Simulation summary

amorphous InGaZnO4, H atom (neighbours Ga at 1.55 Å (which has 2 O); nearest O at 1.77 and 2.83 Å) at an O vacancy holding one H (charge 0; as H on metal; the missing O was bonded to 1 In, 1 Ga and 1 Zn; nearest metals Ga at 1.6 Å, In at 1.8 Å, Ga at 2.6 Å, Ga at 3.5 Å and Ga at 3.6 Å) / LAK on r²SCAN geometries (remark: not checked against measurements; a learned potential made the glass; the structure isn't a minimum in HSE06; this form is never the stable one in HSE06) / one-third of the trace of the ¹H hyperfine tensor 270 MHz / ¹H A-tensor principal value (smallest by absolute value) 267 MHz / intermediate-magnitude principal value of the ¹H hyperfine tensor 268 MHz / ¹H hyperfine interaction along the principal axis of strongest coupling 277 MHz
wurtzite GaN doped with 33.3% In on the cation sites, (0001) thin film, +3% epitaxial strain, one Ga32In16N48 SQS supercell, lowest unconstrained path found for ferroelectric switching of 48 f.u. / HSE06 on r²SCAN+rVV10 geometries (remark: not checked against measurements) / polarisation switching barrier 89.2 meV per formula unit
removal of NH2 from gaseous In(NH2)3 to leave In(NH2)2 / CCSD(T)//ωB97X-D3(BJ) (remark: not checked against measurements) / bond dissociation energy at 0 K 3.09 eV
Ru_2 on clean rutile TiO2(110), energetically preferred flat adsorption geometry / r²SCAN+rVV10 (remark: depends on the slab's thickness) / r_min(Ru-Ru) within the cluster 2.37 angstrom / shortest interatomic distance to O in the surface 1.95 angstrom / cluster net charge from Bader analysis 0.70 e / cluster net spin magnetic moment from Hirshfeld analysis 0.0 μ_B / binding energy of the cluster to the surface, relative to the free cluster in the same frozen geometry (positive if bound) 4.45 eV
elementary step IrCl* → Ir* + Cl* on Ir(111) in the presence of 16.5 preadsorbed Si* per nm², cell cross-section 1.03 nm^2 / optB88-vdW//rev-vdW-DF2 (remark: the same calculation in rev-vdW-DF2 missed its lab check on clean surfaces' barriers; the surface itself rearranges; the layer rearranges into a lower form than its reference; an adsorbed state may be short-lived; the layer has a lower arrangement that the search missed; the saddle has no imaginary mode on a rigid slab; counts from the reactant's rearranged layer; the top may be too high, as its layer is in a higher form than the reactant's; the layer is metastable) / activation energy from the adsorbed reactant 0.67 eV
NbN (P-6m2), hydrogen trapped by the nitrogen vacancy / r²SCAN+rVV10 on rescaled r²SCAN geometries (remark: not checked against measurements) / base-10 logarithm of the number of vacancies per host atom needed to bind half of the hydrogen atoms at 100 °C -9.2 / base-10 logarithm of the number of vacancies per host atom needed to bind half of the hydrogen atoms at 400 °C -5.4 / base-10 logarithm of the number of vacancies per host atom needed to bind half of the hydrogen atoms at 800 °C -3.7
beta-Si3N4, boron–hydrogen complex (B_Si–H_i), charge 0, C1 symmetry, local vibrational mode: the 3rd highest of 4, mainly a stretch of N-B / HSE06 at r²SCAN's lattice (remark: may lie within the host's longitudinal optical band) / harmonic wavenumber 1171 cm-1
hexagonal MgB2, (10-10) surface orientation, [-12-10] transport direction, no grain boundaries, purely diffuse surface scattering / r²SCAN + a Boltzmann size-effect model (remark: not checked against measurements; its bulk resistivity comes from a calculation that missed its lab check) / electrical resistivity as a 5 nm thin film at 295 K 14.4 micro-ohm cm / electrical resistivity as a 10 nm thin film at 295 K 10.9 micro-ohm cm / electrical resistivity as a 20 nm thin film at 295 K 8.71 micro-ohm cm
(2×1)-reconstructed Ge(100) surface with each dimer capped by one OH and one H and all OH on the same side of the row, band of the O-H stretch of OH bonded to Ge (3 modes per cell) at the reacting site before the step O-H* + MoO2Cl2 → O-MoO2Cl* + HCl, supercell cross-section 1.3 nm² / DFT (PBEsol) (remark: not checked against measurements) / IR intensity per cell with the field normal to the surface 48 km/mol
Mo (Im-3m), (6 5 -1) surface plane, vicinal to (110), no surface reconstruction / RPBE on rescaled PBEsol geometries (remark: not checked against measurements) / vacuum work function 4.2 eV
clean C54-TiSi2(001), Si atom (bonded to 2 N and 2 C) of intact adsorbed SiMe2(NMe2)2, surface coverage 0.64 nm⁻² / PBEsol ΔSCF on r²SCAN+rVV10 geometries (remark: not checked against measurements; the thin slab distorts; the surface is metastable, as it has a lower form; the hole is probably overscreened in this small cell) / core-level Si 2p3/2 binding-energy shift (relative to Si bonded to 2 N and 2 C in gaseous SiMe2(NMe2)2, after adding the adsorbate-free surface's work function) -0.03 eV
otherwise H-saturated Si(110) surface, band of the rock of SbH2 bonded to Si (one mode per cell) at the reacting site after the step SbH3(g) → SbH2* + H* (at two bonded surface atoms (bare Si and bare Si)), supercell cross-section 1.3 nm² / r²SCAN+rVV10 (remark: not checked against measurements; this method's intensities are noisy on Si and Ge, and weak ones by twofold or more; the product may have lower forms) / IR intensity per cell with the field normal to the surface 1.2 km/mol
elementary step CH3* + * → CH2* + H* on W(110) / r²SCAN+rVV10//rev-vdW-DF2 (remark: not checked against measurements) / surface reaction energy ΔE, each adsorbate in its own cell -0.52 eV
Ta_Si in δ-Ni2Si(100) (Ni termination, depth 0.6 Å), axes chosen so that b < a < c / rev-vdW-DF2 / height h of Ta above the top atoms of the bare surface -1.07 angstrom / distance of Ta from the ideal lattice position 0.47 angstrom / Ta–Ni nearest-neighbour distance 2.42 angstrom / partial charge on Ta from Bader analysis 1.11 e / largest host-lattice atomic displacement u_max 0.20 angstrom
OH-terminated amorphous SiO2 (4.1 OH nm⁻²), reaction Al(iBu)3 → AlC8H18* + C4H9* (Al(iBu)3 = triisobutylaluminium), lateral cell area 1.45 nm², under 10 Pa of gas / transition-state theory on r²SCAN+rVV10 (remark: this method missed its lab check on sticking probabilities; one patch of a glass that a learned potential made; the slab has a lower form; with estimated vibrations) / log10 of the frequency factor for reaction of the adsorbed molecule in s⁻¹ at 250 °C 11.7 / log10 of the surface reaction rate constant relative to the adsorbed state, k in s⁻¹, T = 250 °C 0.2
orthorhombic Hf0.5Zr0.5O2(100) film on an amorphous SiO2 substrate, O atom (bonded to 2 Hf at 2.13 to 2.20 Å and 2 Zr at 2.13 to 2.27 Å; 5.3 Å into the orthorhombic Hf0.5Zr0.5O2 from the interface) in a stack / PBEsol ΔSCF on HSE06 geometries (remark: atoms' shifts narrowly missed their lab check; one small model of the interface; the alloy is an ordered stand-in) / O 1s BE shift (vs. mean line inside orthorhombic Hf0.5Zr0.5O2) 0.28 eV / initial-state part of the O 1s shift (relative to the mean line inside the orthorhombic Hf0.5Zr0.5O2) 0.23 eV / final-state (screening) part of the O 1s shift (relative to the mean line inside the orthorhombic Hf0.5Zr0.5O2) 0.05 eV
In-Ga-Zn oxide (amorphous, 10:1:1 metal atomic ratio), O atom (bonded to 2 In and 1 Ga; 2.38 Å from the defect) at an O vacancy holding two H (charge 0; as two H on metals; the missing O was bonded to 2 In, 1 Ga and 1 Zn; nearest metals Ga at 2.2 Å, Zn at 2.2 Å, In at 2.2 Å, In at 2.3 Å and In at 3.6 Å) / r2SCAN meta-GGA (remark: such values missed their lab check; a learned potential made the glass) / oxygen-17 quadrupolar coupling C_Q 3.73 MHz / electric-field-gradient (EFG) asymmetry η 0.70
intermediate in the aqueous cleavage of the Si-H bond of SiHF2-H by HF, 3 further explicit waters, etchant at 1 mol/L, associative path; at this point: adduct / B3LYP-D4/C-PCM / distance between the central Si and the leaving H 1.478 angstrom
tetragonal HfO2 in P42/nmc with Sc at 6.25% of the cation sites, compensating O vacancies at 1.56% and non-compensating O vacancies at 1.56% of the O sites, stress-free, Hf30Sc2O62 SQS supercell, one configuration / DFT-LDA (remark: the same calculation in r2SCAN+rVV10 missed its lab check; the tetragonal cell is distorted, and is tetragonal only on average) / mean static dielectric constant at fixed strain 31.5 / lowest principal static dielectric constant at constant strain 20.8 / middle eigenvalue of the static dielectric tensor at fixed strain 31.6 / highest principal static relative permittivity at constant strain 42.2
GaAs (F-43m), As-site S at the (111) ESF, charge state +1, relative to its bulk site on the lower-energy side of the polar fault / PBEsol on rescaled r²SCAN geometries (VASP) (remark: not checked against measurements; uncertain by about 0.005 eV from the potential step across the fault) / E_seg (cubic stacking, 1.2 Å from the fault midplane toward the cation face) -0.001 eV / site energy at 2.0 Å from the fault center toward the anion face (hexagonal stacking) -0.021 eV / site energy ΔE in a hexagonal (h) stacking environment, 4.5 Å from the centre of the planar defect towards the cation-terminated face -0.021 eV
gas-phase dissociative electron attachment e⁻ + MoO2(OEt) → MoO(OEt) + O⁻ / r²SCAN-D4//ωB97X-D3(BJ) (remark: not checked against measurements) / minimum energy thermochemically required for the reaction at 0 K 5.07 eV
gas-phase reaction MoCl5 + Si(OOH)(OSiH3)3 → Mo(OOSi(OSiH3)3)Cl4 + HCl, second reactant: a molecular model of a hydroperoxide; surface modeled: silica / ωB97X-D3(BJ) (remark: the new group bends back onto the metal, which a surface may not allow) / ΔS of reaction at 1 bar and 298 K -69.0 J/(mol K) / change in zero-point energy on reaction -10.3 kJ/mol
gas-phase reaction Rh(hfac)3 → Rh(hfac)2 + hfac, hfac: hexafluoroacetylacetonato / a collision-limit estimate on ωB97M(2)//PBE0-D3(BJ) (remark: not checked against measurements) / upper bound on log10(k∞/s⁻¹) at 200 °C -13.5 / upper bound on log10(k∞/s⁻¹) at 300 °C -7.2 / upper bound on log10(k∞/s⁻¹) at 400 °C -2.8
gaseous RuCpMe(CO), name: carbonyl(cyclopentadienyl)(methyl)ruthenium / binary-encounter-Bethe (BEB) theory on Hartree-Fock orbitals with an ωB97M-V threshold (remark: not checked against measurements; Hartree-Fock's electronic state may differ from DFT's) / electron-impact total ionization cross section (TICS) at 50 eV 20.0 Å² / electron-impact total ionization cross section (TICS) at 70 eV 21.4 Å² / electron-impact total ionization cross section (TICS) at 100 eV 21.1 Å² / electron-impact total ionization cross section (TICS) at 200 eV 17.1 Å² / electron-impact total ionization cross section (TICS) at 500 eV 10.2 Å² / electron-impact total ionization cross section (TICS) at 1000 eV 6.23 Å²